Simulation summary

With SevenNet-l3i5 (machine-learned potential), we obtain for NbCrIr6 (P4/mmm) a frequency of the lowest Γ-point optical mode (negative values denote imaginary frequencies) of 79.94 cm⁻¹.
Calculations on TiPdGe (P-6m2) with PET-OMat-S (machine-learned potential) yield a frequency of the lowest Γ-point optical mode (negative values denote imaginary frequencies) of 59.04 cm⁻¹.
Calculations on InBr (Cmcm) (-4.5% (010) biaxial strain, out-of-plane dimension fixed) with PET-OMAD-S+D3(BJ) (machine-learned potential) yield a frequency of the lowest Γ-point optical mode (negative values denote imaginary frequencies) of 32.43 cm⁻¹.
With PET-MAD-S 1.6 (machine-learned potential), we obtain for Zn4Mg3Se3Te4 (R3m) a frequency of the lowest Γ-point optical mode (negative values denote imaginary frequencies) of 21.76 cm⁻¹.
Calculations on Hf3Zr3PtSb2 (P-62m) with PET-OMat-S (machine-learned potential) yield a frequency of the lowest Γ-point optical mode (negative values denote imaginary frequencies) of 80.27 cm⁻¹.
Calculations on WCu7 (Fm-3m) with GFN1-xTB (tight binding) yield a frequency of the lowest Γ-point optical mode (negative values denote imaginary frequencies) of 47.83 cm⁻¹.
Measurements on unstrained Y2Si2O7 (phase not stated) find a refractive index of 1.738 (at 589 nm, middle principal value). Calculations on α-Y2Si2O7 (+1% [001] uniaxial strain) with r2SCAN yield a frequency of the lowest Γ-point optical mode (negative values denote imaginary frequencies) of 53.09 cm⁻¹, a one-third of the trace of the high-frequency dielectric tensor of 3.281 and a static refractive index n(0) averaged over directions of 1.811.
With PET-MAD-S 1.6 (machine-learned potential), we obtain for Zr3TiHf2Ge4 (Amm2) a frequency of the lowest Γ-point optical mode (negative values denote imaginary frequencies) of 84.37 cm⁻¹.